First-principles data

Task: estimate the r2SCAN ΔSCF on HSE06 geometries result for a Si atom (bonded to 3 Si at 2.35 to 2.41 Å; 2.1 Å from the defect's centre; 8.7 Å into the Si from the interface) at a Si vacancy (charge -1; spin moment 1 μB; 8.6 Å into the Si from the interface) in a stack of SiO2 on Si(110) (remark: atoms' shifts narrowly missed their lab check; one small model of the interface; the mean of any spin-split line; the frozen core made Si's shifts 12% too large in test molecules).
Answer: core-level Si 2p binding-energy shift (relative to the same atom without the defect) -1.00 eV